Simulation summary

r2SCAN run on scandium ruthenium germanide (Sc3RuGe3) (C2/m) finished: volume per atom = 18 Å3/atom
r2SCAN run on platinum rhodium oxide (PtRhO4) (Cmmm) finished: volume per atom = 11 Å3/atom
r2SCAN run on potassium americium oxide (K3AmO4) (P2/c) finished: volume per atom = 18 Å3/atom
r2SCAN+U+rVV10 run on CoSbO2I (P21/m) finished: volume per atom = 20 Å3/atom
r2SCAN run on Pb2BrF3 (C2/m) finished: volume per atom = 21 Å3/atom
r2SCAN run on Cu2SnP2 (P-3m1) finished: volume per atom = 17 Å3/atom
r2SCAN run on Cu6PaO8Cl (Fm-3m) finished: volume per atom = 13 Å3/atom
r2SCAN run on Ti4Ta2Au3C3 (C2/c) finished: volume per atom = 14 Å3/atom
r2SCAN run on ScZrBi intermetallic (I4/mmm) finished: volume per atom = 24 Å3/atom
r2SCAN+U run on K2PuI4Cl2 (C2/m) finished: volume per atom = 40 Å3/atom
r2SCAN run on copper tantalum oxide (CuTa2O6) (Immm) finished: volume per atom = 12 Å3/atom
r2SCAN run on Ti2Pt2InAl intermetallic (P-6m2) finished: volume per atom = 16 Å3/atom
r2SCAN run on CaLa2Rh9 intermetallic (R-3m) finished: volume per atom = 18 Å3/atom
r2SCAN+U+rVV10 run on Ti3TeI4Br3 (P3m1) finished: volume per atom = 32 Å3/atom
r2SCAN run on ZrPtAl (Pnma) finished: volume per atom = 18 Å3/atom
r2SCAN run on CoNi2CuAl4 (R-3m) finished: volume per atom = 12 Å3/atom
r2SCAN+rVV10 run on calcium lanthanum yttrium telluride (Ca3La2YTe6) (C2/m) finished: volume per atom = 32 Å3/atom
r2SCAN run on titanium rhodium phosphide (TiRh2P12) (C2/c) finished: volume per atom = 16 Å3/atom
r2SCAN+rVV10 run on yttrium indium telluride (YInTe2) (R3m) finished: volume per atom = 34 Å3/atom
r2SCAN run on Gd2Au2Sn intermetallic (P4/mbm) finished: volume per atom = 24 Å3/atom
r2SCAN run on Y2Ta2GeSi (P4mm) finished: volume per atom = 21 Å3/atom
r2SCAN run on MgZr2Ga2 intermetallic (P4/mbm) finished: volume per atom = 19 Å3/atom
r2SCAN run on Ag3In2SbSe6 (P-3m1) finished: volume per atom = 23 Å3/atom
r2SCAN+rVV10 run on barium rhodium gold chloride (Ba4RhAuCl2) (P2/m) finished: volume per atom = 34 Å3/atom
r2SCAN run on Mg8Ni2Pd intermetallic (C2/m) finished: volume per atom = 17 Å3/atom
r2SCAN+U run on francium lithium cerium bromide (Fr2LiCeBr6) (Fm-3m) finished: volume per atom = 36 Å3/atom
r2SCAN run on Pr4SmN5 (I4) finished: volume per atom = 17 Å3/atom
r2SCAN run on LaCo6Ga6 intermetallic (Immm) finished: volume per atom = 14 Å3/atom
r2SCAN+rVV10 run on C13H8N3O7Re (P-1) finished: volume per atom = 11 Å3/atom
r2SCAN+U run on FeRhSbO6 (P-31c) finished: volume per atom = 11 Å3/atom
r2SCAN+rVV10 run on potassium silver plutonium bromide (KAgPuBr6) (P-31c) finished: volume per atom = 34 Å3/atom
r2SCAN+rVV10 run on GeOF2 (Pnna) finished: volume per atom = 14 Å3/atom